DFT results

CsCl-type LaZn (space group Pm-3m) was studied in PW91, where its density of states within about 0.2 eV of the Fermi energy equals 1.072 states/eV per atom and its average Fermi velocity equals 4.037 10⁵ m/s.
Within PET-MAD-S 1.6 (machine-learned potential), a Cl-for-S substitution in Na4CaCS (space group #187) (sublattice concentration 1/4) is found to have an energy of substitution of -0.42 eV.
A neutral Ga vacancy in YTi2Ga4 (space group I4/mmm) (28-atom cell) was studied in r²SCAN+rVV10, where its density of states within about 0.4 eV of the Fermi energy equals 0.728 states/eV per atom.
The (110) face of RuCuAl2 intermetallic (space group #123) (film thickness 8.6 Å) was studied in r²SCAN, where its E_surf equals 1.80 J/m2.
Within GGA-PBE, the Si6C3SnGe2(010) surface (space group #8) (film thickness 5.4 Å) is found to have an average nearest-neighbor distance of 2.016 Å, a film thickness t from the outermost nuclear positions of 4.493 Å and a shortest interatomic distance of 1.788 Å.
Within HSE06@PBE, an isolated sheet of MoSTe (space group #8) (2-layer) (remark: doubtful) is found to have a CBM depth below vacuum of 4.15 eV.
Within GGA-PBEsol, the tetragonal tungsten silicide(110) surface (film thickness 6.8 Å) (remark: doubtful: it includes the strain energy of another functional's geometry) is found to have an E_surf of 2.53 J/m2.
Within r²SCAN+rVV10, Se substituting for P in TiVP2Te6 (space group C2) (25% Se) is found to have a density of states within about 0.4 eV of the Fermi energy of 0.444 states/eV per atom, a near-EF spin polarization of 20.38 %, a total magnetization of the cell of 3.474 μ_B and a highest spin magnetic moment among all atomic sites of 2.157 μ_B.